## BaSc2O4 in C2/c, monoclinic
HSE06 results
calculated direct band gap: 5.60 eV
calculated fundamental gap including spin–orbit effects: 5.59 eV

## tau-MnAl in P4/mmm, tetragonal
r2SCAN results
density: 4.87 g/cm^3
energy above the lowest-energy combination of other phases: -67 meV atom⁻¹
electronic DOS g(E_F): 0.36 per eV per atom
experiment: MnAl (τ (L1_0), P4/mmm): density 5.2 g/cm³

## Zr3TiSn4O12(031) surface in Pm, monoclinic
r2SCAN results
surface formation energy: 0.86 J m-2

## CdSb4Se7 in P-3m1, trigonal
r2SCAN+rVV10 results
bulk modulus K: 39 GPa

## Y2AsTe in R-3m, rhombohedral
r2SCAN+rVV10 results
bulk modulus K: 75 GPa

## Cs2GeSe4 in C2/m, monoclinic
HSE06 results
calculated direct band gap: 2.66 eV
calculated fundamental gap including spin–orbit effects: 2.54 eV

## NaSrZrSbO6 in F-43m
HSE06 results
calculated energy gap: 5.47 eV

## Sr3SiO5(101) surface in P4/ncc, tetragonal
r2SCAN results
surface formation energy: 1.04 J m-2